| Formula | Case | Method | Remark | E_removal (easiest site found, any ligands from the surface) [eV] |
|---|---|---|---|---|
| TiN (100) surface, bare before adsorption, with 5.6 × 10¹⁴ Cl atoms/cm² adsorbed | removal of one surface atom as TiCl(g), 0.71 nm² cell | r2SCAN+rVV10 | not checked against measurements; an upper bound | 7.59 |
| m-ZrO₂(1̄11), initially bare, θ(HCl) = 10.5 nm⁻² | removal of one surface atom as ZrCl4(g), 1.33 nm² cell | rev-vdW-DF2//r2SCAN+rVV10 | not checked against measurements; a rebuilt layer, which a real surface needn't reach; an upper bound | 2.31 |
| monolayer MoS2, after adsorbing 11.5 Cl per nm² | removal of one surface atom as SCl2(g), 1.40 nm² cell | rev-vdW-DF2//r2SCAN+rVV10 | not checked against measurements; a rebuilt layer, which a real surface needn't reach; an upper bound | 1.53 |
| m-HfO₂(1̄11), initially bare, θ(HF) = 3.1 nm⁻² | removal of one surface atom as H2O(g), 1.31 nm² cell | r2SCAN+rVV10 | not checked against measurements; a rebuilt layer, which a real surface needn't reach; an upper bound | 1.64 |
| initially bare Mo(110), after adsorbing 7.2 H per nm² | removal of one surface atom as Mo(g), 0.84 nm² cell | r2SCAN+rVV10 | not checked against measurements; an upper bound | 7.66 |
| wurtzite ZnO(0001) slab prefluorinated with 5.6 bridge-site F/nm² and then modified by substituting 2 F for each of 1.8 O/nm² | removal of one surface atom as ZnF2(g), 1.08 nm² cell | HSE06//r2SCAN+rVV10 | not checked against measurements; a rebuilt layer, which a real surface needn't reach; an upper bound; the polar slab has an unscreened field | 3.34 |
| O-covered Cu(110) at a coverage of 16.7 O atoms/nm², starting from the clean surface | removal of one surface atom as CuO(g), 0.72 nm² cell | rev-vdW-DF2//r2SCAN+rVV10 | not checked against measurements; a rebuilt layer, which a real surface needn't reach; an upper bound; r2SCAN+rVV10's magnetism here may be an artefact | 5.13 |
| silicon (111), monolayer hydrogen-terminated (one H per top Si atom), after 7.8 H per nm² are replaced by iodine | removal of one surface atom as SiI(g), 1.15 nm² cell | HSE06//r2SCAN+rVV10 | not checked against measurements; an upper bound | 5.51 |
| rearranged OH-terminated amorphous SiO₂ after adsorption of 2.8 HCl/nm² | removal of one surface atom as H2O(g), 1.45 nm² cell | r2SCAN+rVV10 | not checked against measurements; a rebuilt layer, which a real surface needn't reach; an upper bound; one patch of a glass that a learned potential made | 1.15 |
| AlN(10-10), with one NH2 on each top Al and one H on each top N, after replacing 4.3 NH2 per nm² by Cl | removal of one surface atom as AlCl3(g), 0.93 nm² cell | HSE06//r2SCAN+rVV10 | not checked against measurements; an upper bound | 7.43 |
| Si₀.₅Ge₀.₅(100)-(2×1), one H on each dimer atom, with 6.5 H nm⁻² subsequently substituted by Br | removal of one surface atom as SiBr(g), 1.23 nm² cell | HSE06//r2SCAN+rVV10 | not checked against measurements; an upper bound; one random arrangement of the alloy | 5.19 |
| rutile TiO₂ with 5.2 substitutions per nm² (2 F for one O) on its originally clean (110) facet | removal of one surface atom as TiF4(g), 1.15 nm² cell | HSE06//r2SCAN+rVV10 | not checked against measurements; an upper bound; sensitive to the slab's thickness | 2.74 |
| Ge(100)-p(2×2) + 4.7 F/nm², adsorbed on the bare buckled-dimer surface | removal of one surface atom as GeF4(g), 1.28 nm² cell | rev-vdW-DF2//r2SCAN+rVV10 | not checked against measurements; an upper bound | 3.14 |
| initially bare amorphous InGaZnO4, after replacing 6.0 O per nm² by 2 Br each | removal of one surface atom as InBr3(g), 1.16 nm² cell | r2SCAN+rVV10 | not checked against measurements; a rebuilt layer, which a real surface needn't reach; an upper bound; one patch of a glass that a learned potential made | 3.49 |
| hydroxylated bixbyite In2O3(111), with 3.4 bridging OH per nm², after adsorbing 4.5 HF per nm² | removal of one surface atom as InF3(g), 1.78 nm² cell | rev-vdW-DF2//r2SCAN+rVV10 | not checked against measurements; a rebuilt layer, which a real surface needn't reach; an upper bound | 5.00 |
| O-covered Pt(111) at a coverage of 15.0 O atoms/nm², starting from the clean surface | removal of one surface atom as PtO2(g), 0.80 nm² cell | rev-vdW-DF2//r2SCAN+rVV10 | not checked against measurements; a rebuilt layer, which a real surface needn't reach; an upper bound | 3.75 |